First-principles data

We ran r2SCAN+rVV10 on MeOH adsorbed on hydroxylated α-Al2O3(1-102), with 4.1 terminal OH and 4.1 bridging OH per nm² (adsorbed without dissociation, 0.82/nm²) and found that its shortest bond from adsorbate O to surface Al is 1.92 Å, its shortest hydrogen bond (O-H···O, from the adsorbate's H to the acceptor) is 1.52 Å, its largest change in O-H bond length on adsorption is 0.068 Å, its largest change in C-O bond length on adsorption is 0.023 Å and its largest change in C-H bond length on adsorption is -0.007 Å.